dimerized Si(100) slab (2×1 reconstruction, one terminal H per dimer atom), band of the C-C stretch of CH bonded to two C (mixed with the bend of CH bonded to two C; 2 modes per cell) at the reacting site after the step Si-H* + Ir(acac)3 → Si-Ir(acac)2* + Hacac, cell area 1.2 nm²; rev-vdW-DF2 (remark: not checked against measurements; the product may have lower forms); infrared intensity per cell for polarization perpendicular to the surface: 3.4 km/mol
α-cristobalite SiO2(101) surface with 4.9 single silanol groups per nm², band of the Si-O stretch of OH bonded to Si (mixed with the bend of OH bonded to Si; motion of the slab's own bonds; the lower in wavenumber of 2 such; one mode per cell) at the reacting site after the step O-SiMe3* + AlMe3 → O-AlMe2* + SiMe4 (earlier: SiMe3(NMe2) binds at O-H and loses NMe2 as HNMe2), cell area 1.6 nm²; GGA-PBEsol (remark: not checked against measurements; the product may have lower forms); infrared intensity per cell for polarization perpendicular to the surface: 2.9 km/mol
pristine Ru(0001) slab, band of the antisymmetric deformation of CH3 bonded to Si (mixed with the antisymmetric deformation of CH3 bonded to Ru and Si; 2 modes per cell) at the reacting site before the step SiMe3* → SiMe2* + Me* (earlier: SiMe3(NMe2) dissociates at its bond to NMe2), cell area 1.0 nm²; r2SCAN+rVV10 (remark: not checked against measurements); infrared intensity per cell for polarization perpendicular to the surface: 0.2 km/mol
amorphous InGaZnO4 with 6.9 OH/nm², band of the Al-O stretch of O bonded to Al and two Zn (mixed with the skeletal bend at Zn bonded to four O; one mode per cell) at the reacting site before the step O-H* + O-AlCl2* → (O)2AlCl* + HCl (earlier: AlCl3 monomer binds at O-H and loses Cl as HCl), cell area 1.2 nm²; GGA-PBEsol (remark: not checked against measurements; one small patch, and a learned potential made the glass; other bonds also changed, which the equation doesn't show); infrared intensity per cell for polarization perpendicular to the surface: 33 km/mol
hydroxylated α-Al2O3(0001), with 15.3 bridging OH per nm², band of the bend of OH bonded to two Al (the 4th highest in wavenumber of 4 such; one mode per cell) at the reacting site after the step O-H* + MoCl5 → O-MoCl4* + HCl, 1.4 nm² cell; GGA-PBEsol (remark: not checked against measurements; the product may have lower forms); infrared intensity per cell for polarization perpendicular to the surface: 16 km/mol
pristine Ir(111) slab, band of the O-H stretch of weakly hydrogen-bonded OH bonded to two Ir (one mode per cell) at the reacting site after the step H2O → OH* + H* (H2O dissociates at a bond to H), cell area 1.0 nm²; GGA-PBEsol (remark: not checked against measurements; the product may have lower forms); infrared intensity per cell for polarization perpendicular to the surface: 3.0 km/mol
amorphous HfO2 with 6.7 OH/nm², band of the O-H stretch of hydrogen-bonded OH bonded to two Hf (one mode per cell) at the reacting site before the step O-H* + SiMe3(NMe2) → O-SiMe3* + HNMe2, cell area 1.2 nm²; r2SCAN+rVV10 (remark: not checked against measurements; one small patch, and a learned potential made the glass); infrared intensity per cell for polarization perpendicular to the surface: 7.5 km/mol
β-Si3N4(10-10) with 4.5 NH2/nm² and 4.5 NH/nm², band of the antisymmetric N-H stretch of hydrogen-bonded NH2 bonded to Si (one mode per cell) at the reacting site after the step N-H* + HfCl4 → N-HfCl3* + HCl, cell area 1.3 nm²; r2SCAN+rVV10 (remark: not checked against measurements; the product may have lower forms); infrared intensity per cell for polarization perpendicular to the surface: 0.3 km/mol
clean Ge(001)-(2×1) surface, band of the bend of GeH bonded to three Ge (2 modes per cell) at the reacting site after the step Si2H6(g) → Si2H5* + H* (at neighbouring atoms of two dimers in one row (bare Ge and bare Ge)), cell area 2.6 nm²; rev-vdW-DF2 (remark: not checked against measurements; the product may have lower forms); infrared intensity per cell for polarization perpendicular to the surface: 0.3 km/mol
pristine Mo(110) slab, band of the rock of CH3 bonded to C (mixed with the bend of CH bonded to two C and N; C-C stretch of CH3 bonded to C; the 2nd highest in wavenumber of 8 such; 4 modes per cell) at the reacting site after the step SiH3(NiPr2) → SiH3* + NiPr2*, cell area 1.1 nm²; r2SCAN+rVV10 (remark: not checked against measurements; the product may have lower forms); infrared intensity per cell for polarization perpendicular to the surface: 0.1 km/mol
bare bixbyite In2O3(111), band of the skeletal bend at Mo bonded to Cl and three O (mixed with the skeletal bend at In bonded to six O; one mode per cell) at the reacting site after the step MoO2Cl2 → MoO2Cl* + Cl*, cell area 1.8 nm²; rev-vdW-DF2 (remark: not checked against measurements; other bonds also changed, which the equation doesn't show; the product may have lower forms); infrared intensity per cell for polarization perpendicular to the surface: 0.2 km/mol
hydroxylated hexagonal La2O3(0001), with 10.0 OH per nm², band of the Hf-Cl stretch of Cl bonded to Hf (one mode per cell) at the reacting site after the step O-H* + O-HfCl3* → (O)2HfCl2* + HCl (earlier: HfCl4 binds at O-H and loses Cl as HCl), 1.2 nm² cell; GGA-PBEsol (remark: not checked against measurements; one of several forms of this termination; the product may have lower forms; less sure, as it couples to atoms that were held; rough, from few k-points); IR intensity per cell summed over both in-plane directions: 100 km/mol
NH2/H-terminated AlN(10-10) (one NH2 on each surface Al, one H on each surface N), band of the rock of CH3 bonded to C (mixed with the rock of CH2 bonded to C and N; the lower in wavenumber of 2 such; 2 modes per cell) at the reacting site after the step N-H* + Hf(NEtMe)4 → N-Hf(NEtMe)3* + HNEtMe, cell area 0.9 nm²; GGA-PBEsol (remark: not checked against measurements; the product may have lower forms); infrared intensity per cell for polarization perpendicular to the surface: 1.3 km/mol
pristine Al(111) slab, band of the umbrella of CH3 bonded to N (one mode per cell) at the reacting site before the step SiMe3* → SiMe2* + Me* (earlier: SiMe3(NMe2) dissociates at its bond to NMe2), cell area 1.1 nm²; GGA-PBEsol (remark: not checked against measurements); infrared intensity per cell for polarization perpendicular to the surface: 0.0 km/mol